First-principles data

1. Heusler MnCu2In(110) slab, t_film = 4.3 Å: AM05 near-Fermi-level density of states (DOS, window half-width ≈ 0.2 eV) 0.660 states/eV per atom, near-EF spin polarization -17.91 %, largest local magnetic moment (spin contribution) 3.883 μ_B
2. Ba2Mg3Al [No. 166], lead-on-aluminum substitution, site fraction 1/4: SG4 energy of substitution -1.0 eV